OH-terminated amorphous SiO2 (4.1 OH nm⁻²), reaction O-H* + Mn(iPr-amd)2 → O-Mn(iPr-amd)* + HiPr-amd (Mn(iPr-amd)2 = bis(N,N'-diisopropylacetamidinato)manganese) at a full inhibitor layer of (dimethylamino)trimethylsilane (bound by SiMe3(NMe2) + H* → SiC3H9* + C2H7N; 2.8 per nm²), less one molecule per cell,, 1.45 nm² surface unit cell, gas-phase pressure of 10 Pa by transition-state theory on HSE06-D3(BJ)//r2SCAN+rVV10 (remark: not checked against measurements; one patch of a glass that a learned potential made; the slab has a lower form; with estimated vibrations) -> log10 of the rate constant of the reverse reaction in s⁻¹ at 250 °C 4.5, log10 of the reactive uptake coefficient at 250 °C -7.6
OH-terminated amorphous HfO2 (6.7 OH nm⁻²), reaction O-H* + MoO2Cl2 → O-MoO2Cl* + HCl at a full inhibitor layer of bis(dimethylamino)dimethylsilane (bound by SiMe2(NMe2)2 + H* → SiC4H12N* + C2H7N; 1.7 per nm²), surface cell area 1.19 nm² by rev-vdW-DF2//r2SCAN+rVV10 (remark: not checked against measurements; one patch of a glass that a learned potential made) -> reaction energy including product desorption, relative to the separated reactants -0.70 eV